MACE-MPA-0+D3(BJ) (machine-learned potential) predicts that HfIn2SiO7 (No. 8) has a Hill-averaged shear modulus G_H of 40.78 GPa, a Young's modulus E in the Hill approximation of 109.0 GPa, a largest normal-mode wavenumber at the simulation cell's Brillouin-zone center of 988.9 cm⁻¹, an excess enthalpy over a mechanical mixture of C2/m In2Hf2O7 and C2/m In2Si2O7 of 5.346 meV atom⁻¹, a Poisson's ratio ν_H in the Hill approximation of 0.337 and an isotropic aggregate V_P of 5.250 km/s.

DFT-PBEsol gives a (11-20)-oriented film of yttrium diboride (thickness ~10 Å, Al replacing the outermost Y atoms) a work function of 5.18 eV.

hybrid DFT (HSE06) predicts that a 2D form of BiSbSe3 (No. 160) (1L nanosheet) (remark: doubtful) has an E_vac − E_VBM of 5.99 eV.

LDA (VWN) predicts that the (110) surface of zinc-blende gallium phosphide (No. 216) (11.5 Å thick film) (remark: doubtful: it includes the strain energy of another functional's geometry) has a surface formation energy of 1.00 J m⁻². In experiments on it, the surface energy is 1.9 J/m² (zinc-blende, (110) face).